Computed values

SevenNet-0 (machine-learned potential) gives tetragonal ScTi5Ru2Al4 [I4mm] a v_t (polycrystal) of 2.089 km/s and a Debye temperature Θ_D from the average sound velocity of 278.3 K. optB88-vdW predicts that monoclinic HfTiSe2Te2 [P2/m] (-1% uniaxial strain along [010]) has a D(E) averaged from about 0.2 eV below to about 0.2 eV above E_F of 0.282 states/eV per atom, a strain energy per atom of 0.536 meV per atom and a uniaxial stress σ (positive in tension) of -0.779 GPa. TM predicts that trigonal InGeCrF6 [P3] has a net magnetization of 0.33 μB/atom. PET-OMat-S (machine-learned potential) predicts that MnP [Cmcm] (remark: without LO-TO splitting) has a top zone-centre optical mode of 462 cm⁻¹. r2SCAN gives orthorhombic Rh3AsP [I212121] (+0.8% biaxial strain in the (100) plane) an average volume per atom of 14.7 Å³/atom. optB88-vdW gives orthorhombic CuTe (+4.5% biaxial strain in the (001) plane) (remark: without LO-TO splitting) a top zone-centre optical mode of 181 cm⁻¹. PBEsol predicts that tetragonal MgScIrPt [P4mm] has a wavenumber of the lowest-lying optical phonon at the Brillouin zone centre (negative if imaginary) of 113.8 cm⁻¹, a phonon contribution to the basal-plane electrical resistivity at 300 K of 15.76 μΩ·cm, a 300 K lattice-scattering resistivity along c of 7.570 μΩ·cm, a λ_e-ph of 0.098 and a mean free path l_e of conduction electrons at 300 K of 25.87 nm. GFN1-xTB (tight binding) gives Pt7Pd [Fm-3m] (remark: without LO-TO splitting) a top zone-centre optical mode of 167 cm⁻¹.